First-principles data

crystal	symmetry	case	functional	remark	result
zinc-blende CdTe	-	Ir_Cd defect	DD-RSH-CAM	a further charge may be stable	lowest stable charge state q -1 e
am-Ga2O3	-	Ga atom (bonded to 5 O; 3.71 Å from the defect) at interstitial H (charge -1; as H on metal; nearest metals Ga at 1.6 Å, Ga at 1.8 Å, Ga at 2.8 Å, Ga at 2.8 Å and Ga at 3.0 Å)	r2SCAN meta-GGA	such values missed their lab check; a learned potential made the glass; usually not the lowest form at this charge; includes a lasting rearrangement of the glass	⁷¹Ga quadrupole coupling constant (C_Q) -18.2 MHz; electric-field-gradient (EFG) asymmetry η 0.86
Cl-covered monoclinic HfO2(-111) with 2.3 terminal (on-top) and 6.9 bridging Cl per nm²	-	recoil ejection of HfCl from the surface, single trajectory, E_recoil = 15.58 eV, HfCl with its bridging ligands kicked collectively along the outward normal, 6 Hf–O + 1 Hf–Cl + 1 Cl–Hf bonds to the surface, Hf depth 2.88 Å below the top atom, cell area 1.31 nm², 0 K	r2SCAN molecular dynamics	may be off, as the trajectory didn't conserve energy well	change in potential energy ΔU at t = 137.69 fs 9.03 eV; change in potential energy ΔU at t = 167.68 fs 9.16 eV; change in potential energy ΔU at t = 203.68 fs 9.83 eV; change in potential energy ΔU at t = 236.68 fs 9.93 eV; change in potential energy ΔU at t = 272.68 fs 9.85 eV; change in potential energy ΔU at t = 308.68 fs 10.79 eV
indium zinc oxide (amorphous, 1 In per 2 Zn)	-	O atom (bonded to 1 In and 2 Zn; to 2 In and 2 Zn without the defect; 1.78 Å from the defect) at an O vacancy holding two H (charge +2; as one H on metal and a hydroxyl; the missing O was bonded to 2 In and 1 Zn; nearest metals Zn at 1.9 Å, In at 2.0 Å, In at 2.0 Å, In at 3.2 Å and Zn at 3.9 Å)	r2SCAN meta-GGA	not checked against measurements; a learned potential made the glass; without the cell's charged background, about 0.2 eV higher per unit of positive charge; with the core hole its sign may differ	initial-state O 1s core-level binding energy shift relative to the O average in the defect-free film -0.12 eV; initial-state chemical shift of the O 1s XPS binding energy from the same atom's defect-free value -0.22 eV
Si(110):H, one H on each top Si atom, after substituting I for 0.8 H per nm²	-	A = 1.25 nm² per surface cell	HSE06//r2SCAN+rVV10	r2SCAN+rVV10 missed its lab check on level shifts	highest occupied state of the slab's upper half relative to the vacuum level -5.23 eV; LUMO level of the upper half of the slab relative to vacuum -3.59 eV
zinc-blende GaP	-	Si_Ga–Va_P pair, charge 0, atom: P with 1 Si at 2.32 Å and 3 Ga at 2.36 to 2.38 Å, 2.3 Å from the defect	PBEsol ΔSCF on r2SCAN geometries	such values missed their lab check, which had only other elements; one k-point can split like atoms by about 0.3 eV	P 2p binding energy shift with respect to the pristine bulk 0.06 eV
OH⁻ attack on a SiH2(GeH3)-GeH3 cluster representing SiGe with Si–Ge bond rupture in aqueous medium	-	4 additional explicit water molecules, 1 M etchant, associative mechanism	ωB97M-V/SMD//B3LYP-D4	this method missed its lab check	ΔG of the reactant complex vs. separated reactants (25 °C) 29.3 kJ mol⁻¹; ΔG_TS1 relative to the sum of the isolated reactants (Si–O bond making, T = 25 °C) 51.0 kJ mol⁻¹; Gibbs free energy at 25 °C of adduct intermediate Int1 referenced to the infinitely separated reactants 25.2 kJ mol⁻¹; Gibbs energy of the 2nd intermediate with respect to the infinitely separated reactants at 25 °C (bond ruptured, new group attached to the centre) 12.8 kJ mol⁻¹; Gibbs free energy of TS3 (H transfer) relative to the separated reactants at 25 °C 24.8 kJ mol⁻¹; ΔG of the product complex vs. separated reactants (25 °C) -61.8 kJ mol⁻¹
H loss from AlH(CH3)2* to give Al(CH3)2* and H* on the Al-terminated (110) facet of Al3Ta already carrying 8.6 Cl adatoms per nm²	-	lateral cell area: 1.4 nm²	harmonic transition-state theory on optB88-vdW//rev-vdW-DF2	the same calculation in rev-vdW-DF2 missed its lab check on clean surfaces' barriers; the surface itself rearranges; the layer rearranges into a lower form than its reference; the layer has a lower arrangement that the search missed; counts from the reactant's rearranged layer; may include a further rebuilding of the surface; the barrier may be too low, as DFT didn't follow the whole path	log10 of the rate constant of the forward reaction in s⁻¹ at 200 °C 12.3; log10 of the rate constant of the forward reaction in s⁻¹ at 300 °C 12.5; log10 of the rate constant of the forward reaction in s⁻¹ at 400 °C 12.6
polar o-HfO2 with 12.5% of the cations replaced by Ho and 3.12% of the O sites left vacant as compensation	-	fully relaxed Hf28Ho4O62 supercell, one special quasi-random structure	HSE06 hybrid DFT	not checked against measurements	BH 203 GPa; polycrystalline shear modulus in the Hill approximation 93 GPa
single W interstitial in a-C:H with 36% H content	-	charge state 0, averaged over the lowest-energy site in each cell	r2SCAN+rVV10 on r2SCAN geometries	not checked against measurements; the glass is a bond-switching model; the glass settled further in some cells; an electronic state is unsure	solution energy referenced to bulk W 2.96 eV; solution energy relative to an isolated W atom -5.39 eV
interstitial H near SiO2 on Si-strained Si0.5Ge0.5(001)	-	1.1 Å into the amorphous SiO2 from interface 2, bonded to 2 Si at charge +1, bonded to 1 Si at charge -1, Fermi level at the VBM of Si0.5Ge0.5, against H2 molecules	r2SCAN meta-GGA	one site in one model; its rebonding leaves an atom further out short of a bond; its depth differs with its charge; not checked against measurements	E_form(q = -1) 1.13 eV
acetylacetone (enol) adsorbed on GaN(0001), with three F for every four top Ga atoms	-	0.95 intact molecules per nm²	r2SCAN+rVV10	the slab has an unscreened polarization field; a bond of the surface opens	Q_Bader(adsorbate), net 0.20 e; vacuum level shift upon adsorption -1.22 eV
amorphous 5:1:3 indium-gallium-zinc oxide	-	O atom (bonded to 2 In, 1 Ga and 1 Zn; 2.28 Å from the defect) at interstitial H (charge -1; as a hydroxyl; nearest metals Zn at 2.5 Å, Zn at 2.8 Å, In at 2.8 Å, In at 2.8 Å and Zn at 2.8 Å)	LAK on r2SCAN geometries	such values missed their lab check; a learned potential made the glass; it may ionize in a larger cell; metals trap two of the electrons, and in HSE06 such forms are almost never as stable as charge +1; includes a lasting rearrangement of the glass	C_Q(¹⁷O) -1.47 MHz
wet-etch step in which aqueous F⁻ breaks the Ge-Si bond of the SiGe cluster model GeH2(SiH3)-SiH3	-	no extra explicit H2O, [etchant] = 1 M, direct route, no adduct	PBE0-D3(BJ)/SMD//B3LYP-D4	this method missed its lab check; the change with temperature is unreliable; rough, as its top isn't a saddle; with so few waters the barrier may be far off; ωB97M-V's barriers for Ge and SiGe are far above those from measured etch rates	log10 of the reaction rate per bond in 1/s from the Eyring equation at 80 °C with 1 M etchant -3.1
the reaction Ni(acac)2(g) + CH3CH2OH(g) → Ni(s) + 2 Hacac(g) + CH2CHOH(g)	-	Hacac: acetylacetone (enol), acac: acetylacetonate	RPBE//rev-vdW-DF2	this method missed its lab check, putting depositions too far uphill	electronic energy change of the reaction, ΔE 0.60 eV; reaction Gibbs energy at 200 °C with all gaseous species at partial pressures of 1 bar -0.41 eV; reaction Gibbs energy at 300 °C with all gaseous species at partial pressures of 1 bar -0.59 eV; reaction Gibbs energy at 400 °C with all gaseous species at partial pressures of 1 bar -0.77 eV
N replacing O, plus added H, near the interface of an amorphous HfO2 layer on amorphous InGaZn4O7	-	2.7 angstroms inside the InGaZn4O7 (amorphous) from interface 1	HISS	one site in one model; a metastable level in HSE06; the glass itself may hold the carrier; the passivant doesn't stay bonded at the defect; includes a wider rearrangement of the stack; an unsure charge correction; its depth differs with its charge; the same calculation in HSE06 missed its lab check	+5/+4 trap level above the valence band edge of amorphous InGaZn4O7 2.79 eV
Al2O3-covered Al0.25Ga0.75N(0001)	-	O atom (bonded to 3 Al at 1.82 to 1.85 Å; 1.5 Å from the defect's centre; 3.7 Å into the amorphous Al2O3 from the interface at the Ga face (0001) of Al0.25Ga0.75N) at an O vacancy (charge +2; 2.7 Å into the amorphous Al2O3 from the interface at the Ga face (0001) of Al0.25Ga0.75N) in a stack	PBEsol ΔSCF on HSE06 geometries	atoms' shifts narrowly missed their lab check; one small model of the interface; the glass has partly ordered	O 1s binding energy shift with respect to the same atom without the defect 2.54 eV; initial-state component of the O 1s CLS vs. the same atom in the defect-free cell 2.50 eV; screening part of the defect-induced O 1s core-level shift (same atom, with vs. without the defect) 0.04 eV
otherwise Cl-covered Ge(001) with a (2×1) reconstruction	-	reaction Ge2H6(g) → Ge2H5* + H* (dissociative adsorption) at the two atoms of one dimer (bare Ge and bare Ge), lateral cell area of 2.56 nm²	transition-state theory on HSE06-D3(BJ)//r2SCAN+rVV10	r2SCAN+rVV10 missed its lab check on barriers	log₁₀ of the rate of crossing the barrier from the gas, per free site, in s⁻¹, at p = 1 Torr and T = 400 °C 4.4; log₁₀ of the rate of crossing the barrier from the gas, per free site, in s⁻¹, at p = 1 Torr and T = 500 °C 4.0; log k (base 10, s⁻¹) referenced to the adsorbed state, T = 300 °C 7.6; log k (base 10, s⁻¹) referenced to the adsorbed state, T = 400 °C 8.3; log k (base 10, s⁻¹) referenced to the adsorbed state, T = 500 °C 8.9
gaseous MeCp	-	name: methylcyclopentadienyl radical	G0W0@ωB97X-D3(BJ)//ωB97X-D3(BJ)	not checked against measurements	binding energy of occupied level 7, counted from the highest, with levels of like energy grouped 13.0 eV; binding energy of occupied level 8, counted from the highest, with levels of like energy grouped 13.8 eV; binding energy of occupied level 9, counted from the highest, with levels of like energy grouped 14.6 eV; binding energy of occupied level 10, counted from the highest, with levels of like energy grouped 14.8 eV; binding energy of occupied level 11, counted from the highest, with levels of like energy grouped 14.9 eV; binding energy of occupied level 12, counted from the highest, with levels of like energy grouped 16.7 eV
MoSe2 (2H polytype, P63/mmc) containing 6.7×10²⁰ V atoms per cm³ on 4.17% of its Mo lattice sites	-	bulk layered structure, periodically repeated neutral impurities, r2SCAN+rVV10 lattice of the pure host, spin-orbit coupling not included	TASK on r2SCAN+rVV10 geometries	not checked against measurements; the sampled k-points may miss some valleys	Fermi level position below the valence band maximum 0.250 eV; E_CBM − EF 1.421 eV
gas-phase abstraction Ir(CH3NC(CH3)NCH3)(CO)2 + O → Ir(CH3NC(CH3)NCH2)(CO)2 + OH	-	Me-amd: N,N'-dimethylacetamidinate	ωB97M-V//ωB97X-D3(BJ)	-	Eckart κ(T) for the highest transition state at T = 100 °C 1; Eckart κ(T) for the highest transition state at T = 200 °C 1; Eckart κ(T) for the highest transition state at T = 300 °C 1; Eckart κ(T) for the highest transition state at T = 400 °C 1
amorphous 4:1:1 indium-gallium-zinc oxide	-	In atom (with a share of the trapped electrons; neighbours O at 2.06, 2.21, 2.25 and 2.29 Å; nearest metal In at 2.87 Å; 1.88 Å from the defect) at an O vacancy (charge 0; the missing O was bonded to 3 In and 1 Zn; nearest metals In at 1.9 Å, In at 2.2 Å, Zn at 2.5 Å, In at 2.6 Å and Ga at 3.2 Å)	HSE06 on r2SCAN geometries	such values missed their lab check, which had only other elements; a learned potential made the glass	indium-115 quadrupolar coupling C_Q -308 MHz; electric-field-gradient (EFG) asymmetry η 0.43
interstitial C defect in the near-interface region of a SiO2/4H-SiC(1-100) stack	-	on the amorphous SiO2 side of interface 1 at 1.1 Å, 1 C + 1 O neighbours in the +2 state and 1 O in the -2 state	HSE06 hybrid DFT	one site in one model; its rebonding leaves an atom further out short of a bond	net spin moment, q = -2 0.00 μ_B; nearest-neighbor distance of the C atom, to O, charge state -2 1.131 angstrom; partial charge of the carbon atom from intrinsic atomic orbitals, charge state -2 0.14 e
ZrSi2	#63	free-standing 0.83 nm diameter [100] nanowire, 12 atoms/cell, cell formula Zr4Si8	PBEsol on rescaled r2SCAN geometries	partly reconstructed from the ideal cut	Fermi-level DOS per atom 0.339 states/(eV atom)
Cu substituting for In near the a-HfO2/a-In3GaZn2O8 interface	-	interface 2, depth 0.6 Å into a-In3GaZn2O8, 6 oxygen neighbors	HSE06 hybrid DFT	one site in one model	net spin moment, q = -2 0.00 μ_B; nearest-neighbor distance of the Cu atom, to O, charge state -2 2.052 angstrom; partial charge of the copper atom from intrinsic atomic orbitals, charge state -2 0.75 e
amorphous Ga-Zn oxide (Ga:Zn = 2:1)	-	O atom (bonded to 2 Ga and 1 Zn; 3.38 Å from the defect) at interstitial H (charge -1; as a hydroxyl; nearest metals Ga at 2.4 Å, Zn at 2.7 Å, Ga at 2.8 Å, Ga at 3.0 Å and Ga at 3.0 Å)	LAK on r2SCAN geometries	such values missed their lab check; a learned potential made the glass; metals trap two of the electrons	C_Q(¹⁷O) 5.60 MHz
one Hf atom on free-standing monolayer 1T-HfSe2 with two Se vacancies, one in each face and as close as they can be	-	where it lands	r2SCAN+rVV10	-	Hf Bader charge 0.56 e; minimum Hf–Se separation 2.57 angstrom; nearest-neighbour Hf-Hf distance 2.91 angstrom
amorphous 3:1:1 indium-gallium-zinc oxide	-	In atom (bonded to 6 O; 3.94 Å from the defect) at an O vacancy with one H 2.7 Å away (charge -1; as H on metal; the missing O was bonded to 4 In; the metals nearest to the vacant site are In at 1.9 Å, In at 2.3 Å, In at 2.6 Å, In at 2.7 Å and In at 2.8 Å)	r2SCAN meta-GGA	not checked against measurements; a learned potential made the glass; it may ionize in a larger cell; metals trap two of the electrons, and in HSE06 such forms are almost never as stable as charge +1; without the cell's charged background, about 0.2 eV higher per unit of positive charge; with the core hole its sign may differ	initial-state In 1s core-level binding energy shift relative to the In average in the defect-free film -0.07 eV; initial-state chemical shift of the In 1s XPS binding energy from the same atom's defect-free value 0.29 eV
otherwise bare InP(111)A-(2 × 2) surface	-	reaction H2(g) + Cl* → H* + HCl(g) (exchange with a surface group; the molecule's H atom bonds to the surface group's Cl atom, and the rest of the molecule stays on the surface) at a surface In atom, neighbouring P capped by H, 1.80 nm² simulation cell	ωB97M-V//r2SCAN+rVV10	not checked against measurements	net reaction energy including product desorption, from separated reactants to separated products 1.27 eV
Ge4Se3S	#2	H_S defect, alloy with ordered site occupancies	HSE06 hybrid DFT	this method missed its lab check	highest stable charge state 1 e; lowest stable charge state q -1 e
the gas-phase ligand exchange GeCl2(CH3)2 + Al(CH3)3 → GeCl(CH3)3 + Al(CH3)2Cl	-	-	ωB97M-V//ωB97X-D3(BJ)	not checked against measurements	enthalpy barrier at 298 K with respect to the free reactants on the singlet potential energy surface 57.0 kJ mol⁻¹
the aqueous cleavage of the Si-N bond of Si(OH)3-NHSiH3 (a cluster model of silicon nitride) by water	-	no further explicit waters, etchant at 1 mol/L, direct path with no adduct	ωB97M-V/SMD//B3LYP-D4	this method missed its lab check; ωB97M-V's Si-N barriers are far below those from measured etch rates	activation free energy at 25 °C (largest rise from the reactants or any earlier minimum) 123.5 kJ mol⁻¹; log10 of the per-bond transition state theory rate in s⁻¹ at 25 °C in pure H2O -8.8